## elementary step Al(CH₃)F* + * → Al(CH₃)* + F* on Pt(111)
rev-vdW-DF2 results
remark: this method puts whole depositions too far uphill; a bond is so stretched that an adsorbate may be little more than its pieces
ΔE_rxn (species adsorbed separately): 1.89 eV

## otherwise clean AlAs(110), reaction Al(CH3)2* → AlCH3* + CH3* (decomposition of an adsorbed fragment; the group's CH3 moves to a surface Al atom that is bonded to its site, and its Al atom bonds to a surface As atom that is two bonds from its site) at two bonded surface atoms (Al-CH3 and As-Al(CH3)2), 1.36 nm² cell
RPBE//r2SCAN+rVV10 results
remark: not checked against measurements; the surface rearranged as it relaxed
reaction energy (ΔE_rxn): -0.14 eV
reaction energy to the product, at the best site found: -0.11 eV

## the reaction Rh(CH2CHCH2)3* → Rh(CH2CHCH2)2* + CH2CHCH2* on Rh(111) precovered with 3.8 I per nm², 1.57 nm² cell
r2SCAN+rVV10//rev-vdW-DF2 results
remark: this method puts whole depositions too far uphill; the slab's lower magnetic state isn't used
ΔE_rxn (species adsorbed separately): -2.10 eV

## hydroxylated low-cristobalite SiO₂(101) with 4.9 non-geminal silanols per nm², etch step (*O)2SiF2 + HF(g) + NH3(g) → (*O)SiF3 + *OH + NH3(g) (HF breaking the Si-O back bond, with NH3 as the proton's relay; once the site has reacted with 1 HF), 1.63 nm² cell
rev-vdW-DF2//r2SCAN+rVV10 results
remark: not checked against measurements
energy of the separated products relative to the separated reactants: -0.31 eV
reaction energy from the separated reactants to the separated products, at the best site found: -0.44 eV
reaction energy with products still adsorbed, relative to the separated reactants: -1.04 eV
product desorption energy: 0.74 eV

## the reaction CH3NH2* → CH3* + NH2* on Al/Ru-terminated RuAl(110)
RPBE//rev-vdW-DF2 results
remark: not checked against measurements
ΔE_rxn (species adsorbed separately): 0.10 eV

## Ge(110) whose top-layer Ge atoms each carry one H, etch step (*Ge)(*GeH)2GeCl + Cl2(g) → (*GeH)2GeCl2 + *GeCl (Cl2 breaking the Ge-Ge back bond), 1.36 nm² cell
rev-vdW-DF2//r2SCAN+rVV10 results
remark: not checked against measurements
ΔE_rxn (separated reactants → product): -2.06 eV

## surface reaction cyclo[CCCH₂CH₂CCCH₂CH](ads) → cyclo[CCCH₂CH₂CCCHCH](ads) + H(ads) on Ir(100)
rev-vdW-DF2 results
remark: not checked against measurements
ΔE_rxn (species adsorbed separately): -0.14 eV

## CH₃OH* dissociation to CH₃O* + H* on O/Mo(110) with 8.0 O atoms/nm², 1.12 nm² cell
optB88-vdW//rev-vdW-DF2 results
remark: not checked against measurements
ΔE_rxn (species adsorbed separately): -1.21 eV

## SiFN(CH₃)₂* → N(CH₃)₂* + SiF* on the Si-terminated ZrSi₂(021) surface (c < a < b)
optB88-vdW//rev-vdW-DF2 results
remark: not checked against measurements
ΔE_rxn (species adsorbed separately): -0.64 eV

## amorphous TiSi2O6, reaction Si-O + NH3 → Si-NH2 + H-O of one molecule with one Si-O bond, at one 1.6 Å bond picked as typical, with the attacked Si bonded to 4 O, and the leaving O to 1 Si and 2 Ti at angles of 100° and 151° to the bond
rev-vdW-DF2 on r2SCAN+rVV10 geometries results
remark: the same calculation in r2SCAN+rVV10 missed its lab check on reaction energies; a learned potential made the glass; other bonds change too; the search is unsure in glasses with a metal; the attacked bond doesn't fully break; includes a lasting rearrangement of the glass
net reaction energy E_rxn (reference: molecule in vacuum and empty glass matrix, negative values favorable): 0.57 eV

## methyl-terminated OSG (SiCOH) with Me/Si ≈ 0.33 (Si₃₀C₁₀O₅₅H₃₀ cell), reaction Si-O + CH3OH → Si-OCH3 + H-O of one molecule with one Si-O bond, at one 1.64 Å bond picked as typical, with the attacked Si bonded to 3 O and 1 C, and the leaving O to 2 Si at an angle of 132° to the bond
rev-vdW-DF2 on r2SCAN+rVV10 geometries results
remark: the same calculation in r2SCAN+rVV10 missed its lab check on reaction energies; the glass is a bond-switching model
net reaction energy E_rxn (reference: molecule in vacuum and empty glass matrix, negative values favorable): 0.20 eV

## low-k organosilicate glass (SiCOH) with a 1:1 CH3:Si ratio (Si₂₂C₂₂O₃₃H₆₆ supercell), reaction Si-CH3 + H2S → Si-SH + CH4 of one molecule with one Si-CH3 bond, at one 1.84 Å bond picked for a low transition state, with the attacked Si bonded to 3 O and 1 C, and the leaving C to 3 H and 1 Si at angles of 111°, 111° and 112° to the bond
rev-vdW-DF2 on r2SCAN+rVV10 geometries results
remark: the same calculation in r2SCAN+rVV10 missed its lab check on reaction energies; the glass is a bond-switching model
E(reacted glass) + E(gas-phase by-product) − E(pristine glass) − E(gas-phase reactant): -0.65 eV